Simulation summary

TeO2 (Ima2); r2SCAN+SOC; r2SCAN gap with the coupling 3.07 eV; vs expt.: TeO2 (amorphous): optical gap 3.44 eV
NaLuBeSe3 (Cmcm); r2SCAN+SOC; r2SCAN gap with the coupling 2.42 eV
Cl8Sr2TlY (No. 10); r2SCAN+SOC; r2SCAN gap with the coupling 4.35 eV
C4H5N3S (No. 14); r2SCAN+SOC; r2SCAN gap with the coupling 2.54 eV
HLaS (No. 194); r2SCAN+SOC; r2SCAN gap with the coupling 2.68 eV
C4H9N4Sb (No. 2); r2SCAN+SOC; r2SCAN gap with the coupling 2.74 eV
AgBiZnF6 (P-31c); r2SCAN+SOC; r2SCAN gap with the coupling 2.73 eV
CsHfNO (No. 29); r2SCAN+SOC; r2SCAN gap with the coupling 3.60 eV